First-principles data

[DFT-r2SCAN] La₃Rh₂NiSn₃ (P6̄2m, No. 189), (101̄0) face, 19.4 Å film: ⟨d_NN⟩ = 2.844 Å, distance between the top and bottom atomic planes of the slab = 18.15 Å, closest atom–atom distance = 2.695 Å
[DFT-r2SCAN] Co₂PdNi (I4̄m2, No. 119), (100) face, 3.6 Å film: ⟨d_NN⟩ = 2.406 Å, distance between the top and bottom atomic planes of the slab = 2.459 Å, closest atom–atom distance = 2.349 Å
[DFT-r2SCAN] Mg₄ZrAg₅ (P4/mmm, No. 123), (101) face, 12.4 Å film: ⟨d_NN⟩ = 2.827 Å, distance between the top and bottom atomic planes of the slab = 12.24 Å, closest atom–atom distance = 2.777 Å
[DFT-r2SCAN] YSi₂ (P6/mmm, No. 191), (101̄1) face, 13.1 Å film: ⟨d_NN⟩ = 2.559 Å, distance between the top and bottom atomic planes of the slab = 11.57 Å, closest atom–atom distance = 2.340 Å
[DFT-PBEsol] GdFe2B2 (I4/mmm), (100) surface, 5.4 Å film: ⟨d_NN⟩ = 2.089 Å, distance between the top and bottom atomic planes of the slab = 3.678 Å, closest atom–atom distance = 1.798 Å
[DFT-r2SCAN] Au₂AgIn (I4̄m2, No. 119), (100) face, 8.2 Å film: ⟨d_NN⟩ = 2.826 Å, distance between the top and bottom atomic planes of the slab = 6.600 Å, closest atom–atom distance = 2.795 Å
[DFT-HSE06] KHg₂AlS₄ (I222, No. 23), (100) face, 12.8 Å film: ⟨d_NN⟩ = 2.407 Å, distance between the top and bottom atomic planes of the slab = 12.81 Å, closest atom–atom distance = 2.247 Å
[DFT-HSE06] AcZn2VN4 (I-42m), (100) surface, 10.7 Å film: ⟨d_NN⟩ = 1.946 Å, distance between the top and bottom atomic planes of the slab = 9.935 Å, closest atom–atom distance = 1.764 Å
[DFT-PBEsol] Au₃In₂Bi₂ (C2/m, No. 12), (110) face, 12.2 Å film: ⟨d_NN⟩ = 2.790 Å, distance between the top and bottom atomic planes of the slab = 10.18 Å, closest atom–atom distance = 2.727 Å
[DFT-PBEsol] FePt₂Au (P4/mmm, No. 123), (110) face, 5.9 Å film: ⟨d_NN⟩ = 2.632 Å, distance between the top and bottom atomic planes of the slab = 4.183 Å, closest atom–atom distance = 2.543 Å
[DFT-r2SCAN] pyrite-type PbO₂, (001) face, 5.4 Å film: ⟨d_NN⟩ = 2.080 Å, distance between the top and bottom atomic planes of the slab = 4.439 Å, closest atom–atom distance = 2.056 Å
[DFT-HSE06] Cd₂CuP₂O₈ (P1̄, No. 2), (001) face, 19.5 Å film: ⟨d_NN⟩ = 1.669 Å, distance between the top and bottom atomic planes of the slab = 17.61 Å, closest atom–atom distance = 1.520 Å
[DFT-r2SCAN] Zr2Pt2AlBi (I-42d), (110) surface, 8.9 Å film: ⟨d_NN⟩ = 2.618 Å, distance between the top and bottom atomic planes of the slab = 7.423 Å, closest atom–atom distance = 2.530 Å
[DFT-r2SCAN] MoSi2-type Au₂Al, (101) face, 9.3 Å film: ⟨d_NN⟩ = 2.582 Å, distance between the top and bottom atomic planes of the slab = 7.658 Å, closest atom–atom distance = 2.544 Å
[DFT-r2SCAN] SrCuAs (P6̄m2, No. 187), (112̄0) face, 10.4 Å film: ⟨d_NN⟩ = 2.591 Å, distance between the top and bottom atomic planes of the slab = 8.482 Å, closest atom–atom distance = 2.302 Å
[DFT-r2SCAN] Al2SiSe (I-42d), (110) surface, 10.1 Å film: ⟨d_NN⟩ = 2.425 Å, distance between the top and bottom atomic planes of the slab = 8.825 Å, closest atom–atom distance = 2.386 Å
[DFT-r2SCAN] Ca3PdAl3Ge2 (P-62m), (10-10) surface, 18.0 Å film: ⟨d_NN⟩ = 2.778 Å, distance between the top and bottom atomic planes of the slab = 17.20 Å, closest atom–atom distance = 2.651 Å
[DFT-HSE06] Ra2MgF6 (I4/mmm), (100) surface, 6.1 Å film: ⟨d_NN⟩ = 2.231 Å, distance between the top and bottom atomic planes of the slab = 6.078 Å, closest atom–atom distance = 1.910 Å
[DFT-r2SCAN] TiTa2Ge2 (P4/mbm), (100) surface, 13.4 Å film: ⟨d_NN⟩ = 2.601 Å, distance between the top and bottom atomic planes of the slab = 12.19 Å, closest atom–atom distance = 2.570 Å
[r2SCAN+D3(BJ)] ordered WS₁.₅Te₀.₅ (Cm, No. 8), two-dimensional structure, 2 layers: ⟨d_NN⟩ = 2.454 Å, out-of-plane distance between the outermost atoms = 10.12 Å, average layer spacing d_avg = 6.624 Å
[DFT-r2SCAN] TaW₅Mo₄ (P4/mmm, No. 123), (110) face, 8.9 Å film: ⟨d_NN⟩ = 2.667 Å, distance between the top and bottom atomic planes of the slab = 6.812 Å, closest atom–atom distance = 2.636 Å
[DFT-r2SCAN] CuMoO₄-III (P1̄, No. 2), (100) face, 13.9 Å film (remark: not the ground state): ⟨d_NN⟩ = 1.800 Å, distance between the top and bottom atomic planes of the slab = 14.55 Å, closest atom–atom distance = 1.706 Å
[DFT-PBEsol] IrNi₄Zn₅ (P4/mmm, No. 123), (110) face, 4.1 Å film: ⟨d_NN⟩ = 2.458 Å, distance between the top and bottom atomic planes of the slab = 2.745 Å, closest atom–atom distance = 2.420 Å
[DFT-r2SCAN] CdHg₄S₂Se₃ (Imm2, No. 44), (100) face, 6.4 Å film: ⟨d_NN⟩ = 2.568 Å, distance between the top and bottom atomic planes of the slab = 4.755 Å, closest atom–atom distance = 2.494 Å